compound	case	theory	remark	Ir-Ir bond length (min) [Å]	largest bond length d(Ir–Ir) [Å]	Ir–I bond length to the adsorbate [Å]
bare Ir(111) surface	surface Ir atom (bonded to 9 Ir, and to I of the adsorbate; level with the adsorbate-free surface's top heavy atom; one of 3 alike) beside intact adsorbed HfI4, surface concentration Γ = 0.98 nm⁻²	r²SCAN+rVV10	partly dissociated, with a bond stretched by over 18%; at best metastable, as a reacted form is lower	2.65	2.79	2.81